Computed values

slab model of the orthorhombic Pca21 HfO₂ (100) surface (free-standing, 6 cation layers), polar axis c, 1×2 cell, bare, doped with 1 La for Hf and 1 interstitial H per 51 Å² cell, dopants in the outermost cation layer; one-shot HSE06 on r2SCAN+rVV10 orbitals and geometries (remark: the same calculation in r2SCAN+rVV10 missed its lab check; the doped film is only metastable; the doped film is only metastable with the dopants in the middle); ΔE_seg referenced to the film's central layers (negative if exothermic): -2.697 eV per La
freestanding (1̄11)-oriented monoclinic Hf₀.₅Zr₀.₅O₂ (P21/c) thin film with a thickness of 6 cation layers, Hf and Zr in alternate planes, bare, doped with 1 La for Hf and 1 interstitial H per 44 Å² cell, dopants in the outermost cation layer; r2SCAN on r2SCAN+rVV10 geometries (remark: the same calculation in r2SCAN+rVV10 missed its lab check); ΔE_seg referenced to the film's central layers (negative if exothermic): -2.659 eV per La
a free-standing (101) film of 6 cation layers cut from tetragonal (P42/nmc) ZrO2, indexed on a 3.6 × 3.6 × 5.2 Å cell, bare, doped with 2 La for Zr and 1 O vacancy per 45 Å² cell, dopants in the outermost cation layer; PBEsol on r2SCAN+rVV10 geometries (remark: the same calculation in r2SCAN+rVV10 missed its lab check; the doped film is only metastable with the dopants in the middle); ΔE_seg referenced to the film's central layers (negative if exothermic): -0.958 eV per La